We ran DFT-r2SCAN on vanadium dioxide (VO2) (Cmcm, No. 63) (+1.5% biaxial strain in the (001) plane) and found that its first-shell V bond distance (max.) is 2.014 Å.

When TiVRh intermetallic (P2/c, No. 13) (+3% biaxial strain in the (001) plane) is calculated with DFT-r2SCAN, the first-shell V bond distance (max.) is 3.402 Å and the ε⊥ (normal to the (001) plane) is -2.854 %.

When V6WFe intermetallic (Amm2, No. 38) (+0.5% biaxial strain in the (001) plane) is calculated with DFT-r2SCAN, the first-shell V bond distance (max.) is 3.046 Å and the ε⊥ (normal to the (001) plane) is -0.597 %.

When PrVOSe2 (C2/m, No. 12) (-0.5% biaxial strain in the (001) plane) is calculated with DFT-PBEsol, the first-shell V bond distance (max.) is 2.537 Å and the ε⊥ (normal to the (001) plane) is 0.367 %.